loss of one H atom from adsorbed CHNH2 to the Mo(321) surface, leaving CNH2* and H* / r2SCAN+rVV10//rev-vdW-DF2 (remark: the same calculation in rev-vdW-DF2 missed its lab check) / activation energy from the adsorbed reactant: 0.35 eV
the reaction SiBrI* → SiI* + Br* on Si/Ti-terminated C54-TiSi2(131) (axes a < b < c) / rev-vdW-DF2 (remark: this method missed its lab check; a bond is so stretched that an adsorbate may be little more than its pieces; the barrier may be far too high, as the path may not begin at the reactant's lowest pose; the saddle is mainly another motion than the bond's breaking) / activation energy from the adsorbed reactant: 0.84 eV
loss of one H atom from adsorbed CH3C(CH3)OH to the Rh(111) surface, leaving CH3C(CH3)O* and H* / r2SCAN+rVV10//rev-vdW-DF2 (remark: the same calculation in rev-vdW-DF2 missed its lab check; the slab's lower magnetic state isn't used) / activation energy from the adsorbed reactant: 0.77 eV
loss of one O atom from adsorbed RuO(C6H6) to the Ru(0001) surface, leaving Ru(C6H6)* and O* / optB88-vdW//rev-vdW-DF2 (remark: the same calculation in rev-vdW-DF2 missed its lab check) / activation energy from the adsorbed reactant: 0.14 eV